Computed values

SnPb4STe4 in #160 by LDA (remark: doubtful: the gap is so narrow that the bands may be inverted) -> hole mass (harmonic mean over directions) 0.087 m_e
LaNa2KI6 in #146 by PBEsol (remark: doubtful) -> hole mass (harmonic mean over directions) 1.131 m_e
Ca4SiGe in #166 by PBEsol (remark: doubtful) -> hole mass (harmonic mean over directions) 0.512 m_e
InLiNa2Br6 in #146 by r²SCAN+D3(BJ)-ATM (remark: doubtful) -> hole mass (harmonic mean over directions) 1.633 m_e
Bi2Au3La3SbH3 in #146 by PBEsol (remark: doubtful: the gap is so narrow that the bands may be inverted) -> hole mass (harmonic mean over directions) 0.124 m_e
K3RbSe2 in #115 by LDA -> hole mass (harmonic mean over directions) 2.268 m_e
SrLa2ZnO5 in I4/mcm by r2SCAN -> hole mass (harmonic mean over directions) 1.068 m_e, highest zone-centre vibration of the computed cell 645.4 cm⁻¹
BaGeTeO6 in P-6c2 by vdW-DF2 (remark: doubtful) -> hole mass (harmonic mean over directions) 2.032 m_e
Rb2PdF2Cl2 in Pmm2 by TM (remark: doubtful) -> hole mass (harmonic mean over directions) 2.107 m_e
RhKTe2 in #164 by TASK -> hole mass (harmonic mean over directions) 0.980 m_e
BiBa2Cs2Sb in #115 by PBEsol (remark: doubtful) -> hole mass (harmonic mean over directions) 0.884 m_e
Hg2Mg2STe2Se in Amm2 by vdW-DF-cx -> hole mass (harmonic mean over directions) 0.196 m_e
GeSn2Se6 in #12 by r2SCAN (remark: doubtful) -> hole mass (harmonic mean over directions) 0.437 m_e
Mg6SeTe5 in R3 by vdW-DF3-opt2 -> hole mass (harmonic mean over directions) 0.483 m_e
AlGaInBAs4 in #82 by r2SCAN -> hole mass (harmonic mean over directions) 0.168 m_e
ZrK2Br5I in #107 by PBEsol (remark: doubtful) -> hole mass (harmonic mean over directions) 0.933 m_e
CdAg2SiS4 in #121 by LDA -> hole mass (harmonic mean over directions) 0.885 m_e
LiRb5SOTe in #99 by r²SCAN+D3(BJ)-ATM (remark: doubtful) -> hole mass (harmonic mean over directions) 2.158 m_e
Sr2RaSe3 in #164 by PBEsol -> hole mass (harmonic mean over directions) 0.415 m_e, shear modulus (Hill average) 25.27 GPa, Young's modulus (Hill average) 63.17 GPa, elastic constant C11 72.27 GPa, elastic constant C12 22.29 GPa
ZnMg3Li4As4 in #215 by PBEsol -> hole mass (harmonic mean over directions) 0.229 m_e, shear modulus (Hill average) 38.41 GPa, Young's modulus (Hill average) 92.25 GPa, highest zone-centre vibration of the computed cell 402.6 cm⁻¹, energy of mixing from LiMgAs and LiZnAs in the F-43m structure 12.11 meV/atom, Poisson's ratio (Hill average) 0.201
PbHgSe2 in #26 by mBJ -> hole mass (harmonic mean over directions) 0.692 m_e
Na2LaO6I in R-3 by LDA -> hole mass (harmonic mean over directions) 2.124 m_e
ZnMnSr2O2Te2 in #8 by r2SCAN -> hole mass (harmonic mean over directions) 0.793 m_e, highest zone-centre vibration of the computed cell 602.0 cm⁻¹, largest spin moment on one atom 3.844 μB
TiHf3Se8 in #1 by MS0 -> hole mass (harmonic mean over directions) 0.341 m_e, energy of mixing from HfSe2 and TiSe2 in the P21/c structure 7.253 meV/atom